Simulation summary

We ran r²SCAN+rVV10 on Ca3SbN (Pm-3m) and found that its r2SCAN-BTE κl ∥ a at 300 K is 7.04 W m⁻¹ K⁻¹, its phonon thermal conductivity along b at 300 K from r²SCAN Boltzmann transport calculations is 7.04 W m⁻¹ K⁻¹, its phonon thermal conductivity along the c axis at 300 K from r2SCAN Boltzmann transport calculations is 7.04 W m⁻¹ K⁻¹, its phonon mean-free-path at a normalised accumulated thermal conductivity of 0.5 at 300 K (Peierls–Boltzmann equation, r²SCAN) is 12.0 nm, its average LTC at 300 K excluding isotope scattering, from r2SCAN Boltzmann transport calculations is 7.16 W m⁻¹ K⁻¹ and its r2SCAN BTE 4ph share of heat-carrying phonon scattering at T = 300 K is 12.2 %.
When Fe7Ti3O15 (Cc) is calculated with r²SCAN+U, the formation energy from the elements is -2.21 eV per atom.
We ran Boltzmann equation in r²SCAN on Y4Al2O (I4/mmm) and found that its mean fractional phonon linewidth at T = 300 K from r²SCAN Boltzmann transport calculations is 8.43 %.
When Zn3SeS2 (Cc) is calculated with DFT (r2SCAN), the formation energy from the elements is -0.93 eV per atom.
We ran DFT (r2SCAN) on Nb5Cu4Si4 (I4/m) and found that its mass density is 7.42 g/cm^3, its energy relative to competing phases is -14 meV/atom, its cohesive energy is 5.64 eV per atom and its electronic DOS g(EF) is 0.28 per eV per atom.
We ran DFT (r2SCAN) on SrLaMnSbO6 (Pc) and found that its incompressibility is 144 GPa.
We ran DFT (r2SCAN) on the (10-10) surface of Y2MgZn3 (P-3m1) and found that its work function φ is 3.60 eV.
We ran r²SCAN's bands fitted to HSE06's (with spin-orbit coupling) on Ba5OS4 (I4) and found that its bandgap of the input band structure (HSE06 with SOC) is 3.19 eV.
We ran DFT (r2SCAN) on Ba5As2O2 (P4/mmm) and found that its static relative permittivity is 46.6.
When Cu2Sn (P4/nmm) is calculated with DFT (r2SCAN), the hyperbolic bandwidth is 0.00 eV, the C* is 5, the CIE L* is 83, the color coordinate a* is 4, the colour coordinate b* is -3 and the smallest principal value of ħω_p is 7.41 eV.
When Pt2In3 (P-3m1) is calculated with r²SCAN+rVV10, the cell volume per atom is 19.9 Å³/atom.
We ran r²SCAN+rVV10 on antifluorite Rb2O (Fm-3m) and found that its mass density is 4.14 g/cm^3, its energy relative to competing phases is -153 meV/atom and its cohesive energy is 2.63 eV per atom. Experiment gives it a density of 4 g/cm³ and a cohesive energy of 177.8 kcal/mol (atomization energy per formula unit).